Pt9CuSn2 (P4/mmm), neutral O interstitial, 24-atom cell by HISS => near-Fermi-level density of states (DOS, window half-width ≈ 0.4 eV) 0.435 states/eV per atom
Sc<sub>3</sub>CoGa<sub>3</sub>Ge<sub>2</sub> (P31m), Al<sub>Ge</sub> center, 1/6 substitution by HSE06 hybrid DFT => near-Fermi-level density of states (DOS, window half-width ≈ 0.4 eV) 0.206 states/eV per atom
Pd<sub>6</sub>AuSn<sub>12</sub> (R-3), neutral Au<sub>Pd</sub> center, 38-atom supercell by r2SCAN meta-GGA (remark: doubtful) => near-Fermi-level density of states (DOS, window half-width ≈ 0.4 eV) 0.456 states/eV per atom
MgYAg (P-62m) by LAK => near-Fermi-level density of states (DOS, window half-width ≈ 0.4 eV) 0.779 states/eV per atom
CaIr<sub>2</sub>Al<sub>9</sub> (P6/mmm), Cu<sub>Ir</sub> center, Cu doping level: 25% by DFT-LDA => near-Fermi-level density of states (DOS, window half-width ≈ 0.4 eV) 0.263 states/eV per atom
CaCo2Ga3 (Cmcm), Ge substituting for Ga (9-fold site), 1 in 12 by SG4 => near-Fermi-level density of states (DOS, window half-width ≈ 0.4 eV) 0.666 states/eV per atom
Sc<sub>2</sub>C (P-3m1), Ir<sub>Sc</sub> center, 1/18 substitution by HSE06 hybrid DFT => near-Fermi-level density of states (DOS, window half-width ≈ 0.4 eV) 0.355 states/eV per atom
NiAsO<sub>2</sub> (P1), neutral V<sub>Ni</sub> center (next to 3 As and 2 O), 32-atom supercell by DFT (PBEsol) (remark: not the ground state; doubtful: the moment doesn't fit the electron count, so bands are partly filled on this k-mesh) => near-Fermi-level density of states (DOS, window half-width ≈ 0.4 eV) 0.386 states/eV per atom, spin polarisation near the Fermi level -19.87 %, total spin moment m<sub>s</sub> of the cell 3.87 μ_B, largest local spin magnetic moment μ<sub>spin</sub> 1.111 μ_B
NbPd14Zn (P4/mmm), Co substituting for Pd (site 1 of 5), 1 in 28 by DFT (PBEsol) => near-Fermi-level density of states (DOS, window half-width ≈ 0.4 eV) 1.044 states/eV per atom, spin polarisation near the Fermi level -9.20 %, total spin moment m<sub>s</sub> of the cell 2.992 μ_B, largest local spin magnetic moment μ<sub>spin</sub> 2.201 μ_B
WMoCuAl<sub>5</sub> (P4/mmm), Mn<sub>W</sub> center, 1/4 substitution by DFT (PBEsol) => near-Fermi-level density of states (DOS, window half-width ≈ 0.4 eV) 0.216 states/eV per atom, spin polarisation near the Fermi level 6.03 %, total spin moment m<sub>s</sub> of the cell 1.219 μ_B, largest local spin magnetic moment μ<sub>spin</sub> 1.626 μ_B
Pd4Cu3As (I4/mmm) by DFT-LDA => near-Fermi-level density of states (DOS, window half-width ≈ 0.4 eV) 0.412 states/eV per atom
Fe<sub>2</sub>IrRh<sub>3</sub>Pt<sub>3</sub> (Cm) by HSE06 hybrid DFT (remark: not the ground state) => near-Fermi-level density of states (DOS, window half-width ≈ 0.4 eV) 0.605 states/eV per atom, spin polarisation near the Fermi level -8.92 %, largest local spin magnetic moment μ<sub>spin</sub> 3.689 μ_B
Sn5Ge7 (Cm), Si substituting for Ge (site 2 of 7), 14.3% Si by r2SCAN meta-GGA => near-Fermi-level density of states (DOS, window half-width ≈ 0.4 eV) 0.061 states/eV per atom
Pt<sub>2</sub>Bi<sub>3</sub>Te (P-3), Pb<sub>Pt</sub> center (next to 6 Bi), 1/12 substitution by r2SCAN meta-GGA => near-Fermi-level density of states (DOS, window half-width ≈ 0.4 eV) 0.439 states/eV per atom
BaPtGa<sub>3</sub> (C2/c), Li<sub>Ga</sub> center (5-fold site), 1/18 substitution by r2SCAN meta-GGA => near-Fermi-level density of states (DOS, window half-width ≈ 0.4 eV) 0.432 states/eV per atom
Ir<sub>3</sub>Sn<sub>7</sub> (Im-3m), Pt<sub>Ir</sub> center, 1/12 substitution by TM => near-Fermi-level density of states (DOS, window half-width ≈ 0.4 eV) 0.339 states/eV per atom
SrPdSb (11-20) surface (P6<sub>3</sub>/mmc), 11.2 Å slab by BEEF-vdW => near-Fermi-level density of states (DOS, window half-width ≈ 0.4 eV) 0.812 states/eV per atom
La8Ge5Sb (I-4) by MS2 => near-Fermi-level density of states (DOS, window half-width ≈ 0.4 eV) 0.627 states/eV per atom
Pd7Au6Sn3 (P4/mmm), neutral C interstitial, 32-atom cell by TASK => near-Fermi-level density of states (DOS, window half-width ≈ 0.4 eV) 0.320 states/eV per atom
Mg<sub>2</sub>Ga (P-62m), Cd<sub>Mg</sub> center (next to 6 Ga and 6 Mg), 1/24 substitution by SCAN => near-Fermi-level density of states (DOS, window half-width ≈ 0.4 eV) 0.386 states/eV per atom
AgAl<sub>6</sub> (I4/mmm) by DFT-LDA => near-Fermi-level density of states (DOS, window half-width ≈ 0.4 eV) 0.318 states/eV per atom
Nb14MoIn (P4/mmm), neutral H interstitial, 32-atom cell by HSEsol => near-Fermi-level density of states (DOS, window half-width ≈ 0.4 eV) 0.822 states/eV per atom
IrCo<sub>4</sub>Cu<sub>3</sub>Al<sub>8</sub> (Pmm2), Li<sub>Cu</sub> center (next to 8 Al, 5 Cu and 1 Ir), 1/6 substitution by HSE06 hybrid DFT => near-Fermi-level density of states (DOS, window half-width ≈ 0.4 eV) 0.225 states/eV per atom, spin polarisation near the Fermi level -1.09 %, total spin moment m<sub>s</sub> of the cell 7.382 μ_B, largest local spin magnetic moment μ<sub>spin</sub> 1.406 μ_B
MgCoZn<sub>11</sub> (P-1), Sn<sub>Zn</sub> center (next to 1 Co, 2 Mg and 9 Zn), 1/22 substitution by mBEEF => near-Fermi-level density of states (DOS, window half-width ≈ 0.4 eV) 0.322 states/eV per atom